Computed values

ScAu/β-Ga<sub>2</sub>O<sub>3</sub>(001) metal-semiconductor junction by r²SCAN with HSE06 band edges (remark: this method failed its lab check) => electron barrier -0.04 eV, hole barrier 4.23 eV
Ir<sub>2</sub>Si/CdS(0001) metal-semiconductor junction by r²SCAN with HSE06 band edges (remark: this method failed its lab check) => electron barrier 0.39 eV, hole barrier 1.77 eV